Crystal & Space group & Case & Theory & Remark & Result \\
\hline
hexagonal rhenium diboride & P63/mmc, #194 & - & r2SCAN with spin–orbit coupling & not checked against measurements & product ρλ of resistivity and mean free path (constant mean free path, along a) 17.7 ×10⁻¹⁶ Ω m²; product ρλ of resistivity and mean free path (constant mean free path, along c) 6.34 ×10⁻¹⁶ Ω m²; product ρλ of resistivity and mean free path (constant mean free path, averaged over directions) 11.1 ×10⁻¹⁶ Ω m² \\
V2La3N6 & I4/mmm, #139 & r2SCAN-relaxed structure & HSE06 & - & product ρλ of resistivity and mean free path (constant mean free path, along a) 23.6 ×10⁻¹⁶ Ω m²; product ρλ of resistivity and mean free path (constant mean free path, along c) 982 ×10⁻¹⁶ Ω m²; product ρλ of resistivity and mean free path (constant mean free path, from the conductivity's mean over directions) 35.0 ×10⁻¹⁶ Ω m² \\
SrPt2As2 & P21/c & r2SCAN structure, axes b < c < a & LAK & - & product ρλ of resistivity and mean free path (constant mean free path, from the conductivity's mean over directions) 21.4 ×10⁻¹⁶ Ω m² \\
Cd2Ba & Imma, #74 & r2SCAN-relaxed structure, a < b < c & PBEsol & - & product ρλ of resistivity and mean free path (constant mean free path, along a) 25.1 ×10⁻¹⁶ Ω m²; product ρλ of resistivity and mean free path (constant mean free path, along b) 32.7 ×10⁻¹⁶ Ω m²; product ρλ of resistivity and mean free path (constant mean free path, along c) 31.2 ×10⁻¹⁶ Ω m²; product ρλ of resistivity and mean free path (constant mean free path, from the conductivity's mean over directions) 29.3 ×10⁻¹⁶ Ω m² \\
LaNi2Al3 & Cmcm & r2SCAN structure, axes c < b < a & HSE06 & - & product ρλ of resistivity and mean free path (constant mean free path, along a) 16.0 ×10⁻¹⁶ Ω m²; product ρλ of resistivity and mean free path (constant mean free path, along b) 20.2 ×10⁻¹⁶ Ω m²; product ρλ of resistivity and mean free path (constant mean free path, along c) 24.1 ×10⁻¹⁶ Ω m²; product ρλ of resistivity and mean free path (constant mean free path, from the conductivity's mean over directions) 19.6 ×10⁻¹⁶ Ω m² \\
InPd5As & P4/mmm, #123 & r2SCAN-relaxed structure & PBEsol & - & product ρλ of resistivity and mean free path (constant mean free path, along a) 39.8 ×10⁻¹⁶ Ω m²; product ρλ of resistivity and mean free path (constant mean free path, along c) 25.1 ×10⁻¹⁶ Ω m²; product ρλ of resistivity and mean free path (constant mean free path, from the conductivity's mean over directions) 33.3 ×10⁻¹⁶ Ω m² \\
GaPd2La & Pnma, #62 & crystal structure from r²SCAN, lattice constants ordered c < b < a & HSE06 & - & product ρλ of resistivity and mean free path (constant mean free path, along a) 26.5 ×10⁻¹⁶ Ω m²; product ρλ of resistivity and mean free path (constant mean free path, along b) 19.6 ×10⁻¹⁶ Ω m²; product ρλ of resistivity and mean free path (constant mean free path, along c) 28.5 ×10⁻¹⁶ Ω m²; product ρλ of resistivity and mean free path (constant mean free path, from the conductivity's mean over directions) 24.2 ×10⁻¹⁶ Ω m² \\
divanadium phosphide (V2P) & Pnma, #62 & at the r2SCAN equilibrium geometry, lattice constants ordered b < a < c & r2SCAN & - & product ρλ of resistivity and mean free path (constant mean free path, along a) 10.4 ×10⁻¹⁶ Ω m²; product ρλ of resistivity and mean free path (constant mean free path, along b) 13.3 ×10⁻¹⁶ Ω m²; product ρλ of resistivity and mean free path (constant mean free path, along c) 13.7 ×10⁻¹⁶ Ω m²; product ρλ of resistivity and mean free path (constant mean free path, from the conductivity's mean over directions) 12.3 ×10⁻¹⁶ Ω m² \\
bcc elemental mercury & - & r2SCAN-relaxed structure & HSE06 & the lattice has imaginary phonons at 295 K in one or more functionals & product ρλ of resistivity and mean free path (constant mean free path) 20.1 ×10⁻¹⁶ Ω m² \\
Pd6LuNaO8 & Pm-3, #200 & r2SCAN-relaxed structure & PBEsol & it has a gap, or nearly one, in some functional, so may be no metal & product ρλ of resistivity and mean free path (constant mean free path) 75.1 ×10⁻¹⁶ Ω m² \\
Chevrel-phase YMo6S8 & R-3 & r2SCAN structure & LAK & - & product ρλ of resistivity and mean free path (constant mean free path, along a) 106 ×10⁻¹⁶ Ω m²; product ρλ of resistivity and mean free path (constant mean free path, along c) 23.0 ×10⁻¹⁶ Ω m²; product ρλ of resistivity and mean free path (constant mean free path, from the conductivity's mean over directions) 48.1 ×10⁻¹⁶ Ω m² \\
Pb3Ca5 & P63/mcm, #193 & r2SCAN-relaxed structure & LAK & - & product ρλ of resistivity and mean free path (constant mean free path, along a) 66.0 ×10⁻¹⁶ Ω m²; product ρλ of resistivity and mean free path (constant mean free path, along c) 17.3 ×10⁻¹⁶ Ω m²; product ρλ of resistivity and mean free path (constant mean free path, from the conductivity's mean over directions) 34.1 ×10⁻¹⁶ Ω m² \\
D019 Ir3W & - & r2SCAN-relaxed structure & r2SCAN with spin–orbit coupling & - & product ρλ of resistivity and mean free path (constant mean free path, along a) 12.4 ×10⁻¹⁶ Ω m²; product ρλ of resistivity and mean free path (constant mean free path, along c) 9.88 ×10⁻¹⁶ Ω m²; product ρλ of resistivity and mean free path (constant mean free path, from the conductivity's mean over directions) 11.4 ×10⁻¹⁶ Ω m² \\
hexagonal palladium monotelluride & - & r2SCAN-relaxed structure & r2SCAN & - & product ρλ of resistivity and mean free path (constant mean free path, along a) 14.0 ×10⁻¹⁶ Ω m²; product ρλ of resistivity and mean free path (constant mean free path, along c) 7.61 ×10⁻¹⁶ Ω m²; product ρλ of resistivity and mean free path (constant mean free path, from the conductivity's mean over directions) 10.9 ×10⁻¹⁶ Ω m² \\
ZrAuGa & P-6m2 & r2SCAN structure & r2SCAN & - & product ρλ of resistivity and mean free path (constant mean free path, along a) 41.8 ×10⁻¹⁶ Ω m²; product ρλ of resistivity and mean free path (constant mean free path, along c) 37.0 ×10⁻¹⁶ Ω m²; product ρλ of resistivity and mean free path (constant mean free path, from the conductivity's mean over directions) 40.1 ×10⁻¹⁶ Ω m² \\
AlPdLu & P-62m, #189 & - & r2SCAN & not checked against measurements; the lattice has imaginary phonons at 295 K in one or more functionals & product ρλ of resistivity and mean free path (constant mean free path, along a) 17.7 ×10⁻¹⁶ Ω m²; product ρλ of resistivity and mean free path (constant mean free path, along c) 7.73 ×10⁻¹⁶ Ω m²; product ρλ of resistivity and mean free path (constant mean free path, averaged over directions) 12.4 ×10⁻¹⁶ Ω m² \\
NbIr & P4/mmm & - & r2SCAN with spin–orbit coupling & not checked against measurements; the phonons aren't converged; the lattice has imaginary phonons at 295 K in one or more functionals & product ρλ of resistivity and mean free path (constant mean free path, along a) 5.83 ×10⁻¹⁶ Ω m²; product ρλ of resistivity and mean free path (constant mean free path, along c) 6.48 ×10⁻¹⁶ Ω m²; product ρλ of resistivity and mean free path (constant mean free path, averaged over directions) 6.03 ×10⁻¹⁶ Ω m² \\
magnesium plumbide (Mg2Pb) & Pnma, #62 & at the r2SCAN equilibrium geometry, lattice constants ordered b < a < c & PBEsol & - & product ρλ of resistivity and mean free path (constant mean free path, along a) 23.2 ×10⁻¹⁶ Ω m²; product ρλ of resistivity and mean free path (constant mean free path, along b) 19.9 ×10⁻¹⁶ Ω m²; product ρλ of resistivity and mean free path (constant mean free path, along c) 28.3 ×10⁻¹⁶ Ω m²; product ρλ of resistivity and mean free path (constant mean free path, from the conductivity's mean over directions) 23.3 ×10⁻¹⁶ Ω m² \\
antiperovskite TlY3C & - & r2SCAN-relaxed structure & LAK & its Fermi surface is small, so slight doping could change this greatly & product ρλ of resistivity and mean free path (constant mean free path) 307 ×10⁻¹⁶ Ω m² \\
RuTaP & Pnma, #62 & at the r2SCAN equilibrium geometry, lattice constants ordered b < a < c & LAK & - & product ρλ of resistivity and mean free path (constant mean free path, along a) 36.3 ×10⁻¹⁶ Ω m²; product ρλ of resistivity and mean free path (constant mean free path, along b) 33.3 ×10⁻¹⁶ Ω m²; product ρλ of resistivity and mean free path (constant mean free path, along c) 63.5 ×10⁻¹⁶ Ω m²; product ρλ of resistivity and mean free path (constant mean free path, from the conductivity's mean over directions) 40.9 ×10⁻¹⁶ Ω m² \\
PbHgSr & P63mc, #186 & r2SCAN-relaxed structure & r2SCAN with spin–orbit coupling & - & product ρλ of resistivity and mean free path (constant mean free path, along a) 75.9 ×10⁻¹⁶ Ω m²; product ρλ of resistivity and mean free path (constant mean free path, along c) 99.3 ×10⁻¹⁶ Ω m²; product ρλ of resistivity and mean free path (constant mean free path, from the conductivity's mean over directions) 82.4 ×10⁻¹⁶ Ω m² \\
molybdenum diphosphide (MoP2) & Cmc21, #36 & structure optimized with r2SCAN, axes chosen so that b > c > a & LAK & - & product ρλ of resistivity and mean free path (constant mean free path, along a) 47.2 ×10⁻¹⁶ Ω m²; product ρλ of resistivity and mean free path (constant mean free path, along b) 97.5 ×10⁻¹⁶ Ω m²; product ρλ of resistivity and mean free path (constant mean free path, along c) 36.1 ×10⁻¹⁶ Ω m²; product ρλ of resistivity and mean free path (constant mean free path, from the conductivity's mean over directions) 50.7 ×10⁻¹⁶ Ω m² \\
OsLaSi3 & I4mm, #107 & r2SCAN-relaxed structure & LAK & - & product ρλ of resistivity and mean free path (constant mean free path, along a) 22.3 ×10⁻¹⁶ Ω m²; product ρλ of resistivity and mean free path (constant mean free path, along c) 12.3 ×10⁻¹⁶ Ω m²; product ρλ of resistivity and mean free path (constant mean free path, from the conductivity's mean over directions) 17.6 ×10⁻¹⁶ Ω m² \\
AlScAg2 & Fm-3m, #225 & r2SCAN-relaxed structure & HSE06 & - & product ρλ of resistivity and mean free path (constant mean free path) 14.8 ×10⁻¹⁶ Ω m² \\